{"formula": "α-cristobalite SiO2(101) with 4.9 single silanols per nm²", "case": "band of the O-H stretch of weakly hydrogen-bonded OH bonded to Si (the lower in wavenumber of 2 such; 2 modes per cell) at the reacting site before the step O-H* + HfI4 → O-HfI3* + HI, 1.6 nm² cell", "xc": "r2SCAN+rVV10", "remark": "such values missed their lab check in r2SCAN+rVV10; rough for a hydrogen-bonded group", "anharmonicity-corrected wavenumber (Morse model) [cm-1]": 3499}